Calculated properties

* PbSnSSe in R3m, (11-20) surface, 4.2 Å film: r2SCAN meta-GGA (remark: doubtful: the cells may differ in a second way, such as a distortion that only some of them made, so their differences needn't come from the stated change) calculated direct gap Eg,dir 1.601 eV